Task: estimate the r2SCAN on HSE06 geometries result for V_O–V_O in θ-alumina (charge -1, spin 1/2, on the O site with 3 Al at a mean 1.83 Å and the O site with 3 Al at a mean 1.79 Å, about C1 symmetry, nucleus: O with 4 Al at 1.79 to 2.07 Å, 2.07 Å from the atom with the most spin).
Answer: ¹⁷O CQ -1.67 MHz and integrated spin magnetization in the atom's Voronoi volume 0.033 electrons

Task: estimate the result of a mean-field microkinetic model on r2SCAN+rVV10//rev-vdW-DF2 (worse than guessing on published processes) for Mo-on-Mo(111) thermal ALD with a Mo(EtPh)2 dose ahead of each N₂H₄ dose (doses: 10 Pa for 2 s then 100 Pa for 10 s, with 5 s purges, PhEt: ethylbenzene) (remark: this model missed its lab check; the precursor already loosens a ligand as it lands; the model has no sink for the precursor's carbon, so any that stays limits growth; saturation is unsure, as dense layers rebuild the surface; no growth of Mo, with solid MoC favoured; that may be false, as this functional puts deposition too far uphill; a gap in growth may be false, as a full layer can jam in the model).
Answer: net growth per cycle (GPC) of Mo at 300 °C 0.00 atoms/nm² and net growth per cycle (GPC) of Mo at 400 °C 0.00 atoms/nm²

Q: What does DD-PBE0 on HSE06 geometries give for In_Hf–Ti_Hf in monoclinic hafnium oxide (No. 14) (charge 0, spin 1/2, about C1 symmetry, nucleus: Hf with 7 O at 2.04 to 2.21 Å, 2.21 Å from the atom with the most spin) (remark: a lower, rearranged state exists)?
A: The integrated spin magnetization in the atom's Voronoi volume is -0.011 electrons.

Task: estimate the rev-vdW-DF2 with spin-orbit coupling result for monolayer SnS2 on a polar monolayer of α-In2Se3-type In2Te3 (2×2 on √3×√3 cells, rotated by 30°, the polar layer strained to fit, the polar layer's dipole away from SnS2, which lies on its sixfold side) (remark: not checked against measurements; rough, as the gap is nearly or fully closed).
Answer: valence-band maximum (VBM) referenced to the upper vacuum level, at the zone-folded Γ point of the supercell -5.518 eV, layer-resolved VBM weight (layer 1, numbered bottom to top) 2 %, layer-resolved VBM weight (layer 2, numbered bottom to top) 98 %, energy of the conduction band bottom at the supercell zone center relative to the top-side vacuum -5.511 eV, contribution of layer 1 from the bottom to the conduction band minimum 99 % and contribution of layer 2 from the bottom to the conduction band minimum 1 %

Task: estimate the DFT (r2SCAN) result for a Ga atom (with a share of the trapped electrons; neighbours O at 1.88, 1.97, 1.97 and 2.19 Å; nearest metal Ga at 2.41 Å; 3.28 Å from the defect) at interstitial H (charge -1; as a hydroxyl; nearest metals Ga at 2.4 Å, Ga at 2.5 Å, Ga at 2.7 Å, Ga at 3.3 Å and Ga at 3.3 Å) in amorphous-phase Ga₂O₃ (remark: such values missed their lab check; a learned potential made the glass; metals trap two of the electrons; includes a lasting rearrangement of the glass).
Answer: nuclear quadrupole coupling constant C_Q of ⁷¹Ga -27.3 MHz and electric field gradient asymmetry parameter 0.37

Task: estimate the HSE06 ΔSCF on r2SCAN geometries result for Ge on Si's site next to vanadium (V, which isn't a vacancy) on Si's site in 4H-SiC (P63mc) (4H polytype, charge +1, on the Si site with 4 C at 1.89 to 1.90 Å and the Si site with 4 C at 1.88 to 1.89 Å, atom: C with 2 Si at 1.89 Å, 1 V at 1.92 Å and 1 Ge at 1.99 Å, 1.9 Å from the defect) (remark: such values missed their lab check).
Answer: ΔEB(C 1s) relative to the same site in the perfect lattice 0.58 eV and C 1s XPS chemical shift vs. the mean of all carbon sites in the defect-free crystal 0.61 eV

Task: estimate the r2SCAN molecular dynamics result for a recoiling Si atom in disilicon dinitride oxide (sinoite, axes c < b < a, struck atom with 3 N and 1 O bonds, 200-atom supercell at 0 K, kick tilted about 3° from [1̄00], 15° from aiming at a bonded neighbour, straight-line impact parameter 0.2 Å relative to the Si atom 3.1 Å ahead).
Answer: max. KE of any other atom (E_PKA = 11.9 eV) 5.2 eV, max. KE of any other atom (E_PKA = 17.2 eV) 8.0 eV, max. KE of any other atom (E_PKA = 20.6 eV) 9.7 eV, max. KE of any other atom (E_PKA = 24.8 eV) 12.1 eV, max. KE of any other atom (E_PKA = 27.1 eV) 13.4 eV and max. KE of any other atom (E_PKA = 29.7 eV) 14.7 eV

Task: estimate the r2SCAN+rVV10 result for the band of the O-H stretch of hydrogen-bonded OH bonded to Si (one mode per cell) at the reacting site before the step O-HfCl3* + N2H4 → O-HfCl2(NHNH2)* + HCl (earlier: HfCl4 binds at O-H and loses Cl as HCl) on α-cristobalite SiO₂(101) with a single-silanol density of 4.9 nm⁻² (1.6 nm² surface cell) (remark: such values missed their lab check in r2SCAN+rVV10; rough for a hydrogen-bonded group).
Answer: anharmonic wavenumber estimated from a Morse potential 3417 cm-1

Task: estimate the LDA on r2SCAN+rVV10 geometries result for a free-standing (001) film of 6 cation layers cut from antipolar orthorhombic (Pbca) HfO2 (indexed on a 10.0 × 5.2 × 5.0 Å cell, bare, doped with 2 Al for Hf and 1 O vacancy per 52 Å² cell, dopants in the outermost cation layer) (remark: the same calculation in r2SCAN+rVV10 missed its lab check; the doped film is only metastable with the dopants in the middle).
Answer: dopant segregation energy referenced to the central layers of the film (negative values favour segregation) -1.421 eV per Al

Q: What does DFT (r2SCAN) give for C on Si's site next to Ge on Si's site in beta-Si3N4 (P63/m) (in its lowest form at each charge) (remark: the supercell may bias an open shell's anisotropy; not checked against measurements)?
A: The rate of change of the formation energy with equibiaxial tensile strain in (001), charge -1, Fermi level at the top of the valence band is 135 meV/%, the dE_f/dε for uniaxial stress ∥ [100] (ε > 0 in tension, q = -1, EF = E_VBM, min. over orientations) is 19 meV/% and the max. dE_f/dε over orientations (uniaxial stress ∥ [100], tensile ε > 0, q = -1, EF = E_VBM) is 75 meV/%.

Q: What does r2SCAN-D4//ωB97X-D3(BJ) give for the gas-phase dissociative electron attachment e⁻ + MoO2H(iPr-amd) → MoO2H + iPr-amd⁻ (iPr-amd: N,N'-diisopropylacetamidinato) (remark: not checked against measurements)?
A: The 0 K thermochemical limit for the reaction is 2.71 eV.

Task: estimate the RPBE//rev-vdW-DF2 result for the Si₃H₈* → SiH₃SiH₂SiH₂* + H* elementary reaction on Si-terminated CoSi₂ ((111) facet) with 4.0 cyclopentadienyl groups per nm² preadsorbed (supercell area of 1.49 nm²) (remark: the layer has a lower arrangement that the search missed; the clean surface's cell may differ in width; the clean surface's value is doubtful).
Answer: ΔΔE_TS (covered − clean, each vs. gas phase) 1.64 eV

Task: estimate the HSE06 ΔSCF on r2SCAN+rVV10 geometries result for an N atom (bonded to 2 C and Zr, and to Ge of the surface; one of 2 alike) of intact adsorbed ZrCp(NMe2)3 on clean Ge(100)-p(2×2) with buckled dimers (adsorbed at a surface density of 0.78 × 10¹⁴ per cm²) (remark: not checked against measurements).
Answer: N 1s CLS relative to gas-phase ZrCp(NMe2)3 reference (N bonded to 2 C and Zr, mean over 3 atoms) 1.37 eV

Q: What does optB88-vdW//rev-vdW-DF2 give for CH3OH adsorbed on Ru(10-15) precovered with 2.2 tmm per nm² (1.35 nm² cell, tmm: trimethylenemethane) (remark: the same calculation in rev-vdW-DF2 missed its lab check on clean surfaces; the layer rearranges into a lower form than its reference; the layer has a lower arrangement that the search missed; the search may have missed a lower arrangement of the layer)?
A: The energy of adsorption (negative = exothermic) is -0.85 eV and the change in adsorbate binding energy from the clean surface (positive = weakened, negative = strengthened) is 0.19 eV.

Task: estimate the HISS result for Y_Zr–Hᵢ in HZO (No. 7) (M_tot = 0 μ_B at q = 0, M_tot = 1 μ_B at q = -1) (remark: one charge is never the lowest (negative U)).
Answer: mass-weighted displacement ΔQ between charge states 0 and -1 1.81 amu^½ Å and maximum ionic displacement between the 0 and -1 charge states 0.44 Å

Q: What does r2SCAN+rVV10 give for polar o-HfO₂ with 6.25% of the cations replaced by La and 1.56% of the O sites left vacant as compensation (in-plane lattice fixed to the polar phase's (111) plane at -3% biaxial strain, most stable orientation of this phase, one Hf₃₀La₂O₆₃ special quasirandom structure) (remark: not checked against measurements)?
A: The shortest edge length of the pseudo-cubic unit cell is 5.014 Å, the intermediate pseudocubic lattice constant is 5.055 Å and the longest pseudocubic axis is 5.200 Å.

Q: What does r2SCAN on r2SCAN+rVV10 geometries give for a surface Zr atom (bonded to 6 O, and to S of the adsorbate; 1.6 Å below the adsorbate-free surface's top heavy atom) beside intact adsorbed HexSH on hydroxylated monoclinic ZrO2(-111), with 4.5 bridging OH per nm² (coverage 0.75 per nm²) (remark: at best metastable, as a reacted form is lower)?
A: The Q_Bader of Zr (ground state) is 2.62 e and the final-state Bader charge of Zr, including the core-hole charge is 2.66 e.

Q: What does collision-limit rate theory on CCSD(T)//ωB97X-D3(BJ) give for the gas-phase proton-transfer reaction TiHF₃ + H₂ → TiH₂F₂ + HF (remark: the same calculation in ωB97M-V missed its lab check on rates; no saddle was found, and the real rate may be far lower)?
A: The upper limit to log₁₀ k at 100 °C (high-pressure limit, k in cm³ molecule⁻¹ s⁻¹) is -36.6, the upper limit to log₁₀ k at 200 °C (high-pressure limit, k in cm³ molecule⁻¹ s⁻¹) is -30.5, the upper limit to log₁₀ k at 300 °C (high-pressure limit, k in cm³ molecule⁻¹ s⁻¹) is -26.5 and the upper limit to log₁₀ k at 400 °C (high-pressure limit, k in cm³ molecule⁻¹ s⁻¹) is -23.7.

Q: What does r2SCAN+rVV10 give for a top Ga atom (originally bonded to 3 N and 2 Cl) carrying 2 OiPr (the surface has 2 Cl fewer) on GaN(0001):Cl (3 Cl per 4 top Ga) (1.05 nm² supercell) (remark: a state may be metastable; the polar slab has an unscreened field)?
A: The Bader charge on Ga is 1.76 e, the Q_Bader(ligands, total) is -1.27 e, the displacement of the Ga atom toward the vacuum is 0.10 Å, the shortest Ga–surface bond length is 1.94 Å and the number of surface bonds retained by the Ga atom is 3.

Q: What does DFT (r2SCAN) give for (Zn, Hf)-codoped Al₀.₇₅Sc₀.₂₅N in the rocksalt structure (2.08% and 2.08% of cation sites, respectively) (zero external stress, random alloy modelled by one Al₃₄Sc₁₂HfZnN₄₈ SQS) (remark: the same calculation in HSE06 missed its lab check)?
A: The calculated bandgap (counting any defect levels) is 1.90 eV.

Q: What does DFT (r2SCAN) give for cubic platinum dialuminide (No. 225) (CaF2-type, under pure shear stress on (111) along [1̄1̄2]) (remark: past the first instability in r2SCAN)?
A: The minimum eigenvalue of the acoustic tensor at 10.5% shear strain is 9.6 GPa.

Task: estimate the PBEsol on HSE06 geometries result for Mo_In–Oᵢ in bixbyite indium oxide (No. 206) (charge 0, spin 1/2, on the In site with 6 O at a mean 2.19 Å, about C1 symmetry, nucleus: In with 6 O at 2.13 to 2.24 Å, 3.42 Å from the atom with the most spin).
Answer: CQ(¹¹⁵In) 129 MHz and integrated spin magnetization in the atom's Voronoi volume 0.009 electrons

Task: estimate the LAK on r2SCAN geometries result for an In atom (bonded to 6 O; 3.51 Å from the defect) at an O vacancy holding one H (charge +1; as H on metal; the missing O was bonded to 3 In and 1 Zn; nearest metals In at 2.1 Å, In at 2.2 Å, Zn at 2.2 Å, In at 2.4 Å and Ga at 2.9 Å) in a-InGaZnO (In:Ga:Zn = 3:1:1) (remark: such values missed their lab check, which had only other elements; a learned potential made the glass).
Answer: indium-115 quadrupolar coupling C_Q -188 MHz

Q: What does optB88-vdW on rev-vdW-DF2 geometries give for an ordered monolayer of the alkyne C12H5F17 (R-C≡CH → RCC* + ½ H2, R = 1H,1H,2H,2H-perfluorodecyl) on bare Rh(111) substrate (2.68 molecules/nm², 1 per cell) (remark: not checked against measurements; noisy by about 0.05 eV)?
A: The work function Φ of the uncoated substrate is 5.46 eV.

Q: What does r2SCAN+rVV10 give for an isolated Ti adatom on free-standing 1H-phase monolayer MoS₂ with one S vacancy in the top surface, strained biaxially by +4% (tensile) (at the top of the penetration barrier)?
A: The deformation energy, E_def, of the 2D sheet is 4.80 eV.

Task: estimate the PBEsol on HSE06 geometries result for Hf on Al's site next to Y on Al's site in wurtzite AlN (P63mc) (charge -1, spin 1, about Cs symmetry, nucleus: Al with 4 N at 1.82 to 1.90 Å, 5.47 Å from the atom with the most spin, mean of 2 alike) (remark: the isotropic part lacks core polarization).
Answer: ²⁷Al isotropic hyperfine coupling constant 16.1 MHz and axial part b of the aluminum-27 hyperfine interaction (A∥ = A_iso + 2b) 0.64 MHz